Calculated properties

gaseous AcOtBu, name: tert-butyl acetate / CCSD(T)//ωB97X-D3(BJ) / vertical ionization energy: 10.07 eV / adiabatic ionization energy: 9.68 eV
gaseous MgH(NiPr2), name: (diisopropylamido)hydridomagnesium / B2GP-PLYP-D3(BJ)//ωB97X-D3(BJ) (remark: not checked against measurements) / vertical ionization energy: 7.28 eV / adiabatic ionization energy: 6.99 eV
gaseous Pt(C2Me2)(CO)2, name: (2-butyne)dicarbonylplatinum / ωB97M-V//ωB97X-D3(BJ) (remark: not checked against measurements) / vertical ionization energy: 8.31 eV / adiabatic ionization energy: 7.99 eV
gaseous NbF4(OtBu), name: (tert-butoxo)tetrafluoroniobium / B2GP-PLYP-D3(BJ)//ωB97X-D3(BJ) (remark: not checked against measurements; an electronic state is unsure) / vertical ionization energy: 11.79 eV
gaseous Mo(CO)5(thf), name: pentacarbonyl(tetrahydrofuran)molybdenum / PBE0-D3(BJ)//ωB97X-D3(BJ) (remark: not checked against measurements) / vertical ionization energy: 7.54 eV / adiabatic ionization energy: 7.27 eV / vertical electron affinity: 0.48 eV / adiabatic electron affinity (the anion is in loosely held pieces): 1.20 eV / anion vertical detachment energy (the anion is in loosely held pieces): 2.33 eV
gaseous TeCl(NiPr2), name: chloro(diisopropylamido)tellurium / B2GP-PLYP-D3(BJ)//ωB97X-D3(BJ) (remark: not checked against measurements) / vertical ionization energy: 7.95 eV / vertical electron affinity: 0.11 eV / adiabatic electron affinity: 1.49 eV / anion vertical detachment energy: 2.99 eV
gaseous Cu(dmae)2, name: bis(2-dimethylaminoethoxo)copper / PBE0-D3(BJ)//ωB97X-D3(BJ) (remark: not checked against measurements) / vertical ionization energy: 6.91 eV / adiabatic ionization energy: 6.55 eV / adiabatic electron affinity (the anion is rearranged): 0.78 eV
gaseous Fe(acac)3, name: tris(acetylacetonato)iron / PBE0-D3(BJ)//ωB97X-D3(BJ) (remark: not checked against measurements) / vertical ionization energy: 7.76 eV / vertical electron affinity: 1.41 eV / anion vertical detachment energy: 2.22 eV
gaseous La(OAc)3, name: tris(acetato)lanthanum / r2SCAN-D4//ωB97X-D3(BJ) (remark: not checked against measurements; this method's vertical and adiabatic electronic energies are in an impossible order, so at least one is poor) / vertical ionization energy: 9.08 eV / adiabatic ionization energy (the cation is rearranged): 9.15 eV
gaseous NbF5(thf), name: pentafluoro(tetrahydrofuran)niobium / B2GP-PLYP-D3(BJ)//ωB97X-D3(BJ) (remark: not checked against measurements) / vertical ionization energy: 11.30 eV / adiabatic ionization energy (the cation is in loosely held pieces): 10.23 eV / vertical electron affinity: 0.42 eV / adiabatic electron affinity: 1.27 eV / anion vertical detachment energy: 2.04 eV
gaseous GeMe2(NMe2), name: (dimethylamido)dimethylgermanium / CCSD(T)//ωB97X-D3(BJ) (remark: not checked against measurements) / vertical ionization energy: 6.55 eV / adiabatic ionization energy: 5.66 eV / vertical electron affinity: 0.66 eV / adiabatic electron affinity: 1.34 eV / anion vertical detachment energy: 2.15 eV
gaseous BCl2(OSiMe3), name: dichloro(trimethylsiloxy)borane / CCSD(T)//ωB97X-D3(BJ) (remark: not checked against measurements) / vertical ionization energy: 10.93 eV / adiabatic ionization energy: 9.81 eV
gaseous Se(NHMe)(NEtMe), name: (ethylmethylamido)(methylamido)selenium / B2GP-PLYP-D3(BJ)//ωB97X-D3(BJ) (remark: not checked against measurements) / vertical ionization energy: 8.25 eV
gaseous Co(CO)2(NO)(NMe3), name: dicarbonyl(nitrosyl)(trimethylamine)cobalt / B2GP-PLYP-D3(BJ)//ωB97X-D3(BJ) (remark: not checked against measurements; an electronic state is unsure) / vertical ionization energy: 7.85 eV
gaseous NbCl5(C2H4), name: pentachloro(ethylene)niobium / r2SCAN-D4//ωB97X-D3(BJ) (remark: not checked against measurements) / vertical ionization energy: 9.96 eV / adiabatic ionization energy (the cation is rearranged): 8.95 eV / vertical electron affinity: 2.50 eV / adiabatic electron affinity: 3.02 eV / anion vertical detachment energy: 3.17 eV
gaseous NiCl2, name: nickel dichloride / CCSD(T)//ωB97X-D3(BJ) (remark: not checked against measurements; this method's vertical and adiabatic electronic energies are in an impossible order, so at least one is poor) / vertical ionization energy: 11.46 eV